r2SCAN with a full core hole gives an O atom (neighbours Ga at 1.89 Å (which has 4 O), Ga at 1.91 Å (4 O), Ga at 1.98 Å (4 O); 1.68 Å from the defect) at an O vacancy (charge +2; the missing O was bonded to 1 In and 2 Ga; nearest metals Ga at 1.6 Å, Ga at 2.1 Å, In at 2.3 Å, In at 3.3 Å and Zn at 3.6 Å) in amorphous InGaZnO4 (cooled at 270 K/ps) (1 eV broadening, energy scale calibrated to ZnO's measured peak) (remark: not checked against measurements; a learned potential made the glass; includes a lasting rearrangement of the glass) a X-ray absorption cross-section σ at O K-edge peak 1 of 2 of 1.29 Mb and a maximum cross-section σ$_{max}$ of O K-edge absorption peak 2 of 2 of 0.48 Mb.
LAK with a full core hole on r2SCAN geometries predicts that an O atom (neighbours In at 2.09 Å (which has 6 O), In at 2.17 Å (6 O), In at 2.22 Å (6 O)) in amorphous ternary oxide containing indium and gallium in a mole ratio of 2 to 1 (defect-free, quenched sample 8, 1 eV broadening, energy scale calibrated to ZnO's measured peak) (remark: not checked against measurements; a learned potential made the glass) has a X-ray absorption cross-section σ at O K-edge peak 1 of 3 of 0.94 Mb, a maximum cross-section σ$_{max}$ of O K-edge absorption peak 2 of 3 of 0.72 Mb and a σ$_{peak}$ (O K-edge XAS, peak 3 of 3) of 0.39 Mb.